Computed values

Formula & Symmetry & Theory & Volume [Å3/atom] \\
\hline
AlVBO5 & Pnnm & r2SCAN+U & 9.9 \\